DFT results

wurtzite aluminium nitride, defect pair of a N monovacancy and Y substituting for Al, charge +2, spin 1/2, about Cs symmetry, nucleus: N with 4 Al at 1.82 to 1.91 Å, 1.82 Å from the atom with the most spin, mean of 2 alike
functional: HSE06 hybrid DFT
principal ¹⁴N hyperfine value (smallest in size): 3.70 MHz
principal ¹⁴N hyperfine value (middle in size): 3.74 MHz
principal ¹⁴N hyperfine value (largest in size): 8.38 MHz
core-polarization part of the isotropic ¹⁴N hyperfine coupling: -1.37 MHz